DFT results

89SiO₂-11SrO glass (mol%) / r2SCAN+rVV10 (remark: a learned potential made the glass) / harmonic heat capacity (500 K) 0.879 J/(g K) / harmonic heat capacity (600 K) 0.935 J/(g K)
amorphous Ta2O5, interstitial H, mean over sites / HSE (remark: this method missed its lab check; a learned potential made the glass; only 6 of 12 sites gave a value) / vertical level above valence band (charge 0 to +1) 3.15 eV / vertical level below conduction band (charge 0 to +1) 1.77 eV
La₄₀O₆₀ glass, substitutional P on the La site, avg. over sites / HSE (remark: this method failed its lab check; a learned potential made the glass; the carrier often lies away from the defect) / transition level above valence band (+2/+1) 3.82 eV / transition level below conduction band (+2/+1) 0.90 eV / transition level above valence band (+1/0) 2.36 eV / transition level below conduction band (+1/0) 2.35 eV / transition level above valence band (0/-1) 3.91 eV / transition level below conduction band (0/-1) 0.80 eV
Al₂₅Si₁₂.₅O₆₂.₅ glass, missing O atom, avg. over sites / HSE (remark: this method missed its lab check; a learned potential made the glass; HSE06 spreads holes too much in silica; only 2 of 6 sites gave a value) / vertical level above valence band (charge +2 to +1) 5.26 eV / vertical level below conduction band (charge +2 to +1) 0.49 eV